Q: What does DFT-PBE give for CdO (space group Fm-3m)?
A: The E_f is -1.01 eV per atom.
In experiments on it, the formation enthalpy is -258.4 kJ/mol (cubic, 298 K).

Q: What does r²SCAN+rVV10 give for the TaNbO2N2 (100) surface (space group P-1)?
A: The E_surf is 1.70 J/m2.

Task: estimate the r²SCAN+U ΔSCF, scaled to measurement result for Rb6Ba3P4S16 (space group I-4c2).
Answer: estimated E_abs (Eu²⁺, lowest 4f→5d) 2.53 eV

Q: What does DFT-r2SCAN give for Ni3Cu2Be4Zn2 (space group I4/mmm) (nonmagnetic calculation)?
A: The E_f is -0.29 eV per atom.

Q: What does our DFT code (r²SCAN) give for 12% AlSb-alloyed GaSb:Zn (N_Zn = 10^19.8 cm⁻³, T_growth = 700 °C, anion share = 0)?
A: The log₁₀ of the hole density in cm⁻³ is 19.88, the acceptor binding energy is 0.0134 eV, the decimal logarithm of the compensation charge density in cm⁻³ is 13.21, the log₁₀ of the solute saturation concentration in cm⁻³ is 20.37 and the supersaturation in energy terms is -0.283 eV.

Task: estimate the DFT-r2SCAN result for KLaSnH (space group Cmcm).
Answer: total magnetic moment per atom 0.00 Bohr magnetons per atom

Task: estimate the DFT-PBE result for Ca3Au4 (space group R-3).
Answer: atomic volume 23.8 Å³ per atom

Task: estimate the DFT-r2SCAN result for the RaNiSi (100) surface (space group C2/m) (nonmagnetic calculation).
Answer: E_surf 0.55 J/m2

Q: What does r²SCAN+rVV10 give for RbAsO3 (space group R-3)?
A: The D_calc is 4.86 g cm⁻³, the decomposition energy ΔE_d (compound minus competing phases) is 115 meV per atom and the energy of cohesion is 4.07 eV per atom.

Task: estimate the VASP (PBE, one k-point) result for O in a 4 µm thick Si layer doped to 5 × 10¹⁴ cm⁻³.
Answer: first level above the valence band edge 0.726 eV, energy distance from the last level up to the conduction band 0.429 eV and common logarithm of the dark current -16.8 A/cm²

Task: estimate the DFT-r2SCAN result for Ti2Pb2O (space group P-3m1).
Answer: D_calc 8.78 g cm⁻³, energy of cohesion 4.56 eV per atom and D(E_F) 0.482 per eV per atom

Q: What does r²SCAN+rVV10 give for the (100) surface of YInF6 (space group Pmn21)?
A: The CBM depth below vacuum (semi-local functional) is 4.25 eV and the ionization potential (semilocal DFT) is 9.90 eV.

Q: What does r²SCAN+D4 give for Sb3TeI7 (space group P3m1)?
A: The atomic volume is 40.4 Å³ per atom.

Task: estimate the DFT-r2SCAN result for BaPt (space group Cmcm).
Answer: D_calc 9.33 g cm⁻³, decomposition energy ΔE_d (compound minus competing phases) 50 meV per atom, energy of cohesion 4.69 eV per atom and D(E_F) 0.08 per eV per atom

Q: What does DFT-r2SCAN give for ErScOS2 (space group P4/nmm)?
A: The E_f is -2.79 eV per atom.

Task: estimate the r²SCAN+rVV10 result for Ac3InN (space group Pm-3m).
Answer: calculated band gap 0.00 eV